{"formula": "ordered Sn0.1Si0.9", "sg": "I-4m2, #119", "case": "under uniaxial strain of +0.5% in the [001] direction", "xc": "DFT-PBEsol", "minimum optical phonon frequency ω_min at the Γ point (imaginary modes negative) [cm^-1]": 69.13}
{"formula": "NaLaHf2O6", "sg": "I-42m", "xc": "DFT-PBEsol", "minimum optical phonon frequency ω_min at the Γ point (imaginary modes negative) [cm^-1]": -116.5}
{"formula": "ordered Sc0.75Al0.25N", "sg": "I4/mmm, #139", "case": "(001) biaxial strain, ε = +1%", "xc": "PET-MAD-S 1.6 (machine-learned potential)", "minimum optical phonon frequency ω_min at the Γ point (imaginary modes negative) [cm^-1]": -106.6}
{"formula": "Al2Cu", "sg": "P-3m1, #164", "xc": "DFT-PBE", "minimum optical phonon frequency ω_min at the Γ point (imaginary modes negative) [cm^-1]": 158.2}
{"formula": "AlAs3In2", "sg": "I-4m2, #119", "case": "(110) plane strained biaxially by -3.6%, remaining dimensions unchanged", "xc": "PET-OMat-S (machine-learned potential)", "minimum optical phonon frequency ω_min at the Γ point (imaginary modes negative) [cm^-1]": 41.46}
{"formula": "C40 chromium disilicide", "sg": "P6222, #180", "xc": "DFT-PBEsol", "minimum optical phonon frequency ω_min at the Γ point (imaginary modes negative) [cm^-1]": 204.6}
{"formula": "ditantalum boride (Ta2B)", "sg": "P-3m1, #164", "xc": "MACE-MPA-0 (machine-learned potential)", "minimum optical phonon frequency ω_min at the Γ point (imaginary modes negative) [cm^-1]": 103.9}
{"formula": "LiBaAs", "sg": "P-6m2", "case": "-2.4% biaxial strain in the (0001) plane", "xc": "DFT-PBE", "minimum optical phonon frequency ω_min at the Γ point (imaginary modes negative) [cm^-1]": 81.63}
{"formula": "AgCuNi2", "sg": "Fm-3m, #225", "xc": "PET-OMat-S (machine-learned potential)", "minimum optical phonon frequency ω_min at the Γ point (imaginary modes negative) [cm^-1]": 162.7}
{"formula": "Na2PbSn", "sg": "P63/mmc", "xc": "PET-OMat-S (machine-learned potential)", "minimum optical phonon frequency ω_min at the Γ point (imaginary modes negative) [cm^-1]": -32.43}
{"formula": "ordered CoNiGe0.5Si1.5", "sg": "Pm, #6", "xc": "GFN1-xTB (tight binding)", "minimum optical phonon frequency ω_min at the Γ point (imaginary modes negative) [cm^-1]": 103.2}
{"formula": "ordered BeCd2Se0.5Te2.5", "sg": "Pmm2, #25", "xc": "PET-MAD-S 1.6 (machine-learned potential)", "minimum optical phonon frequency ω_min at the Γ point (imaginary modes negative) [cm^-1]": 28.39}
{"formula": "CNTiV", "sg": "P4/mmm, #123", "xc": "SevenNet-0 (machine-learned potential)", "minimum optical phonon frequency ω_min at the Γ point (imaginary modes negative) [cm^-1]": 167.9}
{"formula": "Ga3Li", "sg": "Pm-3m", "xc": "DFT-PBEsol", "minimum optical phonon frequency ω_min at the Γ point (imaginary modes negative) [cm^-1]": 97.20}
{"formula": "fluorite-type cobalt disilicide", "sg": "Fm-3m, #225", "xc": "AM05", "minimum optical phonon frequency ω_min at the Γ point (imaginary modes negative) [cm^-1]": 346.3}
{"formula": "gallium telluride (GaTe)", "case": "nanosheet, biaxially strained in plane by +0.75%", "xc": "PET-OMat-S (machine-learned potential)", "minimum optical phonon frequency ω_min at the Γ point (imaginary modes negative) [cm^-1]": 41.85}